With GGA-PBEsol, we obtain for the point defect Ga_Si in Mn₂TaSi (Fm-3m) (1 out of 8) a near-Fermi-level density of states (DOS, window half-width ≈ 0.4 eV) of 0.839 states/eV per atom, a degree of spin polarisation around EF of -47.75 %, a cell spin magnetic moment of 8.618 Bohr magnetons and a highest spin moment of any atom of 0.618 Bohr magnetons.

With r2SCAN+SOC, we obtain for NbMo3Se6Te2 (P3m1) a near-Fermi-level density of states (DOS, window half-width ≈ 0.4 eV) of 0.251 states/eV per atom.

Calculations on the point defect As_Si in LaMg₂Si₂ (I4/mmm) (with 10% arsenic) with r²SCAN yield a near-Fermi-level density of states (DOS, window half-width ≈ 0.4 eV) of 0.386 states/eV per atom.

Calculations on the point defect Ga_Sb (site 1 of 2) in CoMnSb (Fm-3m) (1 out of 8) with HSE12s yield a near-Fermi-level density of states (DOS, window half-width ≈ 0.4 eV) of 0.390 states/eV per atom, a degree of spin polarisation around EF of -35.52 %, a cell spin magnetic moment of 48.4 Bohr magnetons and a highest spin moment of any atom of 4.605 Bohr magnetons.